Simulation summary

[r²SCAN] (100) Zn₂GeTe₄ surface (I4̄): ionization potential (IP) = 4.96 eV
[r²SCAN] ThVN3 (Pm-3m): rigidity modulus = 130 GPa, Young's modulus E = 335 GPa
[r²SCAN] NaBa₁₂Ag₆ (Im3̄): ρ_calc = 4.33 g/cc, formation energy with respect to competing phases = 4 meV atom⁻¹, cohesive energy of the solid = 2.42 eV per atom, total DOS at the Fermi energy = 0.90 per eV per atom
[r²SCAN] Pd2GaSn3 (R-3m), (0001) surface: surface formation energy = 0.51 J/m²